{"compound": "pristine monoclinic HfO2(-111)", "system": "N atom (in C4H12NSi; bonded to 2 C and Si, and to Hf of the surface) of the adsorbed product of the step SiH2(NEt2)2 → SiH2(NEt2)* + NEt2*, adsorbed at a surface density of 0.76 × 10¹⁴ per cm²", "method": "r²SCAN ΔSCF on r²SCAN+rVV10 geometries", "remark": "not checked against measurements; the product may have lower forms", "N 1s XPS binding-energy shift relative to N bonded to 2 C and Si in gaseous bis(diethylamino)silane (BDEAS) [eV]": 0.80, "initial-state part of the N 1s shift (relative to N bonded to 2 C and Si in gaseous SiH2(NEt2)2) [eV]": 1.99, "final-state (screening) part of the N 1s shift (relative to N bonded to 2 C and Si in gaseous SiH2(NEt2)2) [eV]": -1.19}
{"compound": "w-aluminum nitride", "system": "Sn incorporated on the Al sublattice (Sn_{Al}), charge 0, spin 1/2, about Cs symmetry, nucleus: N with 3 Al at 1.89 to 1.91 Å and 1 Sn at 2.10 Å, 2.1 Å from the atom with the most spin", "method": "DD-PBE0 on HSE06 geometries", "remark": "this charge is never the stable one", "isotropic ¹⁴N hfcc [MHz]": 11.7, "axial part b of the ¹⁴N hyperfine interaction (A∥ = a_iso + 2b) [MHz]": 0.75, "e²Qq/h (¹⁴N) [MHz]": 1.47, "spin-up minus spin-down electron count in the atom's Voronoi cell [electrons]": 0.013}